Calculated properties

r2SCAN+rVV10 gives the (10-12) face of Tl6SeS2 (P31m, #157) a surface formation energy of 0.35 J m-2. r2SCAN+rVV10 gives the (101) face of PBr5 (P4/nmm, #129) a surface formation energy of 0.15 J m-2. DFT (r2SCAN) predicts that the (10-1) surface of Ni3Sn4 (C2/m) (no spin) has a surface formation energy of 1.02 J m-2. DFT (r2SCAN) predicts that the (10-10) surface of BaNi6Cr6GeO18 (R-3) has a surface formation energy of 1.74 J m-2.